DFT results

Within r²SCAN+rVV10, Vac_Ni^{×} in hexagonal Ni2SbSn in P-6m2, hexagonal (32-atom host supercell, chemical potentials taken from the elemental phases) is found to have an E_f of 0.95 eV.

Ag_In^{×} in trigonal Ag5Au4InSn2 in P3m1, trigonal (48-atom host supercell, chemical potentials taken from the elemental phases) was studied in vdW-DF-cx (remark: doubtful: it includes the strain energy of another functional's geometry), where its E_f equals -0.16 eV.

Within GGA-PBEsol, Vac_La^{×} in tetragonal IrLa2Ni3Sn4 in P-4m2, tetragonal (30-atom host supercell, chemical potentials taken from the elemental phases) is found to have an E_f of 4.24 eV.

Within GGA-PBEsol, Vac_Si^{×} (5-fold site) in tetragonal ordered LaNi2Ge0.5Si1.5 in P-4m2, tetragonal (30-atom host supercell, chemical potentials taken from the elemental phases) is found to have an E_f of 3.13 eV.

Within r2SCAN meta-GGA, Vac_Mg^{×} (site 1 of 3) in monoclinic CaMg5Se6 in C2/m, monoclinic (36-atom host supercell, chemical potentials taken from the elemental phases) is found to have an E_f of 5.01 eV.

Vac_Cl^{×} (4-fold site) in triclinic KGeCl3 (potassium germanium trichloride) in P-1, triclinic (30-atom host supercell, chemical potentials taken from the elemental phases) was studied in HSE06 hybrid DFT, where its E_f equals 2.73 eV.

Within GGA-PBEsol, Vac_Se^{×} in tetragonal AuGa2Se4 in P-42m, tetragonal (28-atom host supercell, chemical potentials taken from the elemental phases) is found to have an E_f of 1.14 eV.

Vac_La^{×} (site 2 of 4) in H-type lanthanum disilicate in P-1, triclinic (44-atom host supercell, chemical potentials taken from the elemental phases) was studied in r²SCAN+D3(BJ)-ATM, where its E_f equals 15.32 eV.

Within r2SCAN meta-GGA, Vac_O^{×} (next to 2 H) in monoclinic H2NiO5Se in C2/c, monoclinic (36-atom host supercell, chemical potentials taken from the elemental phases) is found to have an E_f of 4.22 eV.

Co_Ru^{×} in tetragonal B2CoLaRu in I-4m2, tetragonal (25-atom host supercell, chemical potentials taken from the elemental phases) was studied in PET-OMat-S (machine-learned potential), where its E_f equals 0.12 eV.

Mg_Zr^{×} (12-fold site) in triclinic MgNZr6 in P-1, triclinic (24-atom host supercell, chemical potentials taken from the elemental phases) was studied in HSE06 hybrid DFT (remark: doubtful: it includes the strain energy of another functional's geometry), where its E_f equals 0.79 eV.

Vac_Ni^{×} (site 2 of 2) in tetragonal MnNi6Zn in P4/mmm, tetragonal (32-atom host supercell, chemical potentials taken from the elemental phases) was studied in optB88-vdW (remark: doubtful: it includes the strain energy of another functional's geometry), where its E_f equals 1.43 eV.

Within MACE-MPA-0 (machine-learned potential), Si_i^{×} in tetragonal CuPt3Sc2Si4 in P-4m2, tetragonal (40-atom host supercell, chemical potentials taken from the elemental phases) is found to have an E_f of 2.34 eV.

Vac_Sn^{×} in monoclinic OSn2Sr6 in P21/c, monoclinic (36-atom host supercell, chemical potentials taken from the elemental phases) was studied in TM (remark: doubtful: it includes the strain energy of another functional's geometry), where its E_f equals 3.39 eV.

Se_i^{×} in monoclinic NaSe8Ti5 in C2/m, monoclinic (28-atom host supercell, chemical potentials taken from the elemental phases) was studied in DFT-LDA (remark: doubtful: it includes the strain energy of another functional's geometry), where its E_f equals 0.57 eV.

Within MACE-MPA-0+D3(BJ) (machine-learned potential), Ir_Mn^{×} in hexagonal IrMn3Nb2 in P63/mmc, hexagonal (36-atom host supercell, chemical potentials taken from the elemental phases) is found to have an E_f of -0.31 eV.

A neutral W vacancy (site 4 of 4) in W7MoN8 in P2 (32-atom cell, from the pure elements) was studied in HSE06 hybrid DFT (remark: doubtful: it includes the strain energy of another functional's geometry), where its E_f equals -2.91 eV.

Within HSE06 hybrid DFT, Vac_Sn^{×} in tetragonal Ca4PSn in P4/mmm, tetragonal (24-atom host supercell, chemical potentials taken from the elemental phases) (remark: doubtful: it includes the strain energy of another functional's geometry) is found to have an E_f of 3.39 eV.

Within BEEF-vdW, Vac_Mg^{×} in tetragonal MgSn3 in I4/mmm, tetragonal (in the magnesium-rich limit, using a cell of 32 atoms) (remark: doubtful) is found to have an E_f of 0.36 eV.

Within r2SCAN meta-GGA, a neutral Be-on-W antisite in C14 Be2W in P63/mmc (36-atom cell, W-rich) is found to have an E_f of 2.90 eV.

Ge_i^{×} in orthorhombic CGe5Si6 in C222, orthorhombic (24-atom host supercell, chemical potentials taken from the elemental phases) was studied in GGA-PBEsol, where its E_f equals 2.47 eV.

Within r2SCAN meta-GGA, a neutral Te vacancy in Ca4Te3Se in Pm-3m (32-atom cell, from the pure elements) is found to have an E_f of 4.49 eV.

Li_i^{×} in trigonal BaIrO6Rh in P312, trigonal (27-atom host supercell, chemical potentials taken from the elemental phases) was studied in PET-MAD-S 1.6 (machine-learned potential), where its E_f equals -2.86 eV.

A neutral N vacancy (site 2 of 2) in Al6N5P in P31m (36-atom cell, from the pure elements) was studied in MACE-MPA-0 (machine-learned potential), where its E_f equals 4.46 eV.